Q: What does DFT-r2SCAN give for orthorhombic BaLa4NiS4 (Cmcm)?
A: The heat of formation is -1.93 eV/atom.

Q: What does DFT-r2SCAN give for the (103) face of orthorhombic ScWC2 (Pnma)?
A: The work function φ is 4.10 eV.

Task: estimate the r2SCAN+D4 result for the (001) face of chalcostibite copper antimony disulfide.
Answer: surface formation energy 0.35 J m-2

Q: What does DFT-r2SCAN give for the (203) face of tetragonal La3CoGa2 (P4/mmm)?
A: The surface formation energy is 1.04 J m-2.

Q: What does DFT-r2SCAN give for rhombohedral Hf11N12 (R-3m)?
A: The heat of formation is -1.87 eV/atom.

Q: What does the study of adsorption in HSE06 (starting from r2SCAN's structures) give for the (100) face of orthorhombic copper iron sulfide (CuFeS2) (Pna21) (slab: large)?
A: The ΔE_ads(CO) at the HSE06 level is -0.57 eV.

Task: estimate the DFT-r2SCAN result for tetragonal protactinium diphosphide (PaP2) (P4/nmm).
Answer: heat of formation -1.16 eV/atom

Task: estimate the r2SCAN+rVV10 result for orthorhombic CrSn2O4(PO4)2 (Pbcn).
Answer: net magnetization 0.00 μ_B/atom

Q: What does DFT-PBEsol give for the (11-22) face of hexagonal CuSb (P63/mmc)?
A: The surface formation energy is 0.75 J m-2.

Task: estimate the r2SCAN+rVV10 result for tetragonal K2PdSnS4 (I4/mcm).
Answer: V/N 24.0 A^3/atom

Task: estimate the DFT-r2SCAN result for orthorhombic PdTiRuO6 (Cmmm).
Answer: maximum local magnetic moment 0.98 μB, saturation magnetic polarisation J_s 0.00 T, Fermi-level spin polarization magnitude 0.00 % and lowest energy among non-FM spin configurations, referenced to FM -52 meV per magnetic atom

Task: estimate the DFT-r2SCAN result for ZrRu2Si2 (I4/mmm).
Answer: density 7.48 g/cc, decomposition energy ΔE_d (compound minus competing phases) 26 meV per atom, E_coh 6.36 eV/atom and density of states at the Fermi energy 0.32 per eV per atom

Task: estimate the r2SCAN+rVV10 result for hexagonal CsScTeSe (P63mc).
Answer: density 4.99 g/cc, decomposition energy ΔE_d (compound minus competing phases) 16 meV per atom and E_coh 4.20 eV/atom

Task: estimate the DFT-r2SCAN result for the (110) face of cubic Th3Rh3Sb4 (I-43d).
Answer: r²SCAN adsorption energy E_ads of molecularly adsorbed CH4 -0.28 eV

Task: estimate the DFT-r2SCAN result for KNa3Pd4P8 (P-1).
Answer: V/N 18.1 A^3/atom

Task: estimate the DFT-r2SCAN result for the (110) face of tetragonal PdCr2O6 (P42/mnm).
Answer: surface formation energy 0.98 J m-2

Task: estimate the DFT-r2SCAN result for LaTiSbO6 (P2/c).
Answer: net magnetization 0.00 μ_B/atom

Task: estimate the DFT-r2SCAN result for monoclinic K5LaBi4Te10 (C2/m).
Answer: ε_∞ (r2SCAN) 8.82

Task: estimate the DFT-r2SCAN result for orthorhombic Ba2RhHO2 (Immm).
Answer: maximum local magnetic moment 0.13 μB, saturation magnetic polarisation J_s 0.03 T, Fermi-level spin polarization magnitude 86 % and lowest energy among non-FM spin configurations, referenced to FM 8 meV per magnetic atom

Task: estimate the DFT-r2SCAN result for the (110) face of cubic HfPdGe (F-43m).
Answer: surface formation energy 2.09 J m-2

Q: What does r2SCAN+rVV10 give for Y4C4Te (P-1)?
A: The density is 4.73 g/cc, the decomposition energy ΔE_d (compound minus competing phases) is 111 meV per atom, the E_coh is 6.29 eV/atom and the density of states at the Fermi energy is 0.44 per eV per atom.

Task: estimate the DFT-HSE06 result for Ba2SrIrO6 (C2/m).
Answer: calculated band gap 1.91 eV

Task: estimate the r2SCAN, against HSE06's band edges result for the Au interstitial (Au_i) in trigonal BaMgO2 (P3121).
Answer: E_C − E_D 1.94 eV, E_A − E_V 2.77 eV and ionization energy of the deepest defect level, measured from the nearer band edge 1.94 eV

Task: estimate the HSE06+D3 result for hexagonal cadmium hydroxychloride (Cd(OH)Cl) (P63mc).
Answer: net magnetization 0.00 μ_B/atom